With rev-vdW-DF2//r2SCAN+rVV10, we obtain for the reaction Hf* + 4 F* + HNMe2(g) → HfF3(NMe2)(g) + HF(g) at the added Hf atom (originally bonded to 6 F) on HfF4(100) with a single HfF4 unit added (surface area of 1.52 nm² per cell) (remark: r2SCAN+rVV10 missed its lab check on which materials etch) an overall reaction energy per atom removed of 2.44 eV.
With HSE06 on r2SCAN geometries (VASP), we obtain for the sodium interstitial (Na_i) at a (0001) double Shockley SF (DSSF) with (6,2) stacking in hexagonal carborundum (SiC) [P63mc, hexagonal] (4H polytype, Zhdanov notation read towards the Si face, charge state +1) (remark: not checked against measurements; the roomier sites of the hexagonal layers at the fault's edges weren't tried; uncertain by about 0.01 eV from the potential step across the fault) a segregation energy (on the lowest site near the fault's middle, negative if bound, from the side of the polar fault on which the guest's energy is lower) of 1.398 eV.